crystal; system; method; remark; H binding energy Eb (free-atom reference, EF at the GaN VBM, positive = bound) [eV]; energy released on binding a free H atom with the Fermi level in the middle of the GaN band gap [eV]
Ge on Ga's site with added H near the interface of Si3N4 on the polar faces of GaN; in the GaN, 3.2 Å away from interface 1 with Si₃N₄, gallium face (0001); r²SCAN; "one site in one model; the passivant doesn't stay bonded at the defect; not checked against measurements"; 2.64; 1.46